{"formula": "TaRuSb (tantalum ruthenium antimonide)", "sg": "F-43m", "case": "neutral tantalum self-interstitial, simulation box of 24 atoms", "xc": "RPBE", "remark": "doubtful: the moment doesn't fit the electron count, so bands are partly filled on this k-mesh", "net spin magnetisation per cell [μ_B]": 1.223, "maximum site-projected spin moment [μ_B]": 0.387}
{"formula": "Mg2Zn3O5", "sg": "Cm", "case": "neutral Zn vacancy (site 2 of 3), 30-atom cell", "xc": "GGA-PBEsol", "net spin magnetisation per cell [μ_B]": 2, "maximum site-projected spin moment [μ_B]": 0.257}
{"formula": "AlGa2P2As", "sg": "P3m1", "case": "magnesium on the aluminum site, on 1 of 4 sublattice sites", "xc": "GGA-PBEsol", "remark": "doubtful: the moment doesn't fit the electron count, so bands are partly filled on this k-mesh", "net spin magnetisation per cell [μ_B]": 0.542, "maximum site-projected spin moment [μ_B]": 0.067}
{"formula": "LiH2N", "sg": "C2", "case": "neutral hydrogen vacancy (site 2 of 2), simulation box of 32 atoms", "xc": "GGA-PBEsol", "net spin magnetisation per cell [μ_B]": 1}
{"formula": "ordered In0.2Ga0.8P", "sg": "Cm", "case": "neutral phosphorus vacancy (site 4 of 5), simulation box of 30 atoms", "xc": "GGA-PBE", "remark": "doubtful", "net spin magnetisation per cell [μ_B]": 0.144, "maximum site-projected spin moment [μ_B]": 0.016}
{"formula": "Zr3Si3N8", "sg": "R3", "case": "neutral nitrogen vacancy (next to 1 Si), simulation box of 28 atoms", "xc": "r²SCAN", "net spin magnetisation per cell [μ_B]": 1, "maximum site-projected spin moment [μ_B]": 0.242}
{"formula": "HfGe2SiO8", "sg": "Pmmm", "case": "indium on the germanium site (site 1 of 2), on 1 of 6 sublattice sites", "xc": "DFT-LDA", "remark": "doubtful: the moment doesn't fit the electron count, so bands are partly filled on this k-mesh", "net spin magnetisation per cell [μ_B]": 0.858, "maximum site-projected spin moment [μ_B]": 0.128}
{"formula": "NbCu3Se2S2", "sg": "Cmm2", "case": "neutral niobium vacancy, simulation box of 32 atoms", "xc": "GGA-PBEsol", "net spin magnetisation per cell [μ_B]": 1, "maximum site-projected spin moment [μ_B]": 0.090}